Crystal, Symmetry, Case, Functional, Remark, Isotropic part of the ²⁹Si hyperfine tensor [MHz], ²⁹Si anisotropic HFCC A_aniso (A∥ = A_iso + 2A_aniso) [MHz]
4H-carborundum, -, "P-for-C substitution next to a Ti-for-Si substitution, 4H polytype, charge 0, spin 1/2, on the quasi-cubic site of C and the quasi-cubic site of Si, about Cs symmetry, nucleus: Si with 4 C at 1.84 to 1.94 Å, 2.69 Å from the atom with the most spin, mean of 2 alike", PBEsol on HSE06 geometries, not fully relaxed; the isotropic part lacks core polarization, -25.8, -0.61
diamond cubic elemental silicon, -, "substitutional S next to substitutional Sb, charge 0, spin 1/2, about C3v symmetry, nucleus: Si with 1 S at 2.31 Å and 3 Si at 2.33 to 2.35 Å, with the most spin, mean of 3 alike", PBEsol on HSE06 geometries, the cell is far too small for this state; the isotropic part lacks core polarization, -17.0, -7.14
β-Si3N4, P63/m, "Re on Si's site, charge +1, spin 1, about Cs symmetry, nucleus: Si with 4 N at 1.71 to 1.74 Å, 3.01 Å from the atom with the most spin, mean of 2 alike", DD-PBE0 on HSE06 geometries, the isotropic part lacks core polarization, -10.3, -1.20